[r2SCAN] CaZnSn in P63/mmc, (10-13) surface: surface energy = 0.85 J/m²